We ran HSE06 on Hf on Al's site in theta-Al2O3 in C2/m (charge 0, spin 1/2, on the Al site with 6 O at a mean 1.93 Å, about Cs symmetry, nucleus: O with 3 Al at 1.78 to 1.84 Å, 3.15 Å from the atom with the most spin) and found that its isotropic ¹⁷O hyperfine coupling a is -98.3 MHz, its axial ¹⁷O hyperfine coupling b (A∥ = a + 2b) is -9.19 MHz, its quadrupole coupling eQVzz/h of ¹⁷O is 3.49 MHz, its field-gradient asymmetry η is 0.21, its net spin on the atom (in its Voronoi cell) is 0.079 electrons and its net s spin on the atom (in its PAW sphere) is 0.010 electrons. We ran HSE06 on Ga on Si's site next to interstitial Na in alpha-quartz SiO2 in P3221 (charge +1, spin 1/2, about C1 symmetry, nucleus: O with 1 Si at 1.70 Å and 1 Ga at 1.97 Å, with the most spin) (remark: HSE06, which gave the structure, may spread the hole too far) and found that its isotropic ¹⁷O hyperfine coupling a is -48.8 MHz, its axial ¹⁷O hyperfine coupling b (A∥ = a + 2b) is -125 MHz, its quadrupole coupling eQVzz/h of ¹⁷O is -13.1 MHz, its field-gradient asymmetry η is 0.57, its net spin on the atom (in its Voronoi cell) is 0.825 electrons and its net s spin on the atom (in its PAW sphere) is 0.012 electrons.